Ca7ZnZr12O32 (calcium zinc zirconium oxide) [#8] by DFT (r2SCAN) → energy of formation -3.5 eV per atom